{"compound": "Sc2PdAl3", "space_group": "R-3m", "method": "PBEsol", "V/N [A^3/atom]": 17}
{"compound": "FrInO2", "space_group": "I-42d", "method": "SCAN+rVV10", "electron effective mass m* [m_0]": 0.28}
{"compound": "rhombohedral BaIn2SnO6", "space_group": "R3, rhombohedral", "method": "PBEsol", "V/N [A^3/atom]": 14}
{"compound": "rhombohedral LaNiCuGa", "space_group": "R3m, rhombohedral", "method": "PBEsol", "heat of formation [eV/atom]": -0.4}
{"compound": "hexagonal Ti4GePN2", "space_group": "P-6m2, hexagonal", "method": "PET-OMat-S (machine-learned potential)", "V/N [A^3/atom]": 13}
{"compound": "tetragonal CsZn4P2As", "space_group": "P4/mmm, tetragonal", "system": "with the lattice vectors of CsCd4P2As", "method": "MGGAC", "average DOS within approximately ±0.2 eV of the Fermi level [states/eV per atom]": 0.108}
{"compound": "tetragonal Li2ZnSiS4", "space_group": "I-42m, tetragonal", "method": "PET-OMAD-S (machine-learned potential)", "heat of formation [eV/atom]": -1.0}
{"compound": "monoclinic SrTa2O6", "space_group": "C2/m, monoclinic", "system": "[100], [010] shear strain component = +2.4%", "experiment": "unstrained SrTa2O6 (phase not stated): static permittivity = 110", "method": "PBEsol", "ε(0)": 13}
{"compound": "rhombohedral CaAg4P2", "space_group": "R-3m, rhombohedral", "method": "PBEsol", "bulk modulus K [GPa]": 81}
{"compound": "orthorhombic Hf2ZrGa3Al6", "space_group": "Fmmm, orthorhombic", "method": "vdW-DF2", "remark": "doubtful: it includes the strain energy of another functional's geometry", "heat of formation [eV/atom]": -0.3}
{"compound": "monoclinic Sr2Hf3S8", "space_group": "C2/m, monoclinic", "method": "r²SCAN", "shortest bond length from S to its first coordination sphere [angstrom]": 2.481, "maximum distance from S to its first-shell neighbors [angstrom]": 2.998}
{"compound": "HfTe", "space_group": "I41md", "method": "PET-OMat-S (machine-learned potential)", "highest Γ-point phonon frequency of the simulation cell [1/cm]": 188.4}